formula, case, functional, remark, result
one Au atom on free-standing pristine monolayer 1T-HfSe2, "where it lands, in a periodic sheet of 48 atoms", r2SCAN+rVV10, the spin state depends on the k-mesh, HOMO energy relative to the vacuum level on the atom's side -5.00 eV; lowest unoccupied eigenvalue aligned to the electrostatic vacuum potential on the atom's side -4.85 eV
Si, "interstitial Tc atom, charge -1, spin 1, about Td symmetry, nucleus: Si with 4 Si at 2.31 to 2.36 Å, 4.77 Å from the atom with the most spin, mean of 4 alike", r2SCAN on HSE06 geometries, sensitive to the k-mesh; the isotropic part lacks core polarization, Si-29 contact hyperfine constant 6.36 MHz; A_dip(²⁹Si) (A∥ = A_iso + 2A_dip) 0.27 MHz